Within DFT-r2SCAN, the (110) surface of dilithium metasilicate in #36 (film 9.3 angstroms in thickness) is found to have an ionization potential of 5.98 eV.
Ru_Ge (6-fold site) in trigermanium tetranitride in #141 (1 out of 12) was studied in RS-DDH, where its calculated widest gap near the Fermi level equals 2.036 eV, its calculated gap between filled and empty levels equals 2.036 eV, its net spin moment of the cell equals 2 μB and its largest spin moment on one atom equals 1.539 μB.
Within HSEsol, substitutional vanadium on the Cu site in hexagonal delafossite ScCuO2 (x_V = 5.56%) is found to have a calculated gap between filled and empty levels of 1.545 eV, a net spin moment of the cell of 2 μB and a largest spin moment on one atom of 1.492 μB.
Hf_Sb^{0} in Hf2CSb in #194 (32-atom cell, μi = μi(pure element)) was studied in DFT-PBEsol, where its defect formation energy equals 2.25 eV.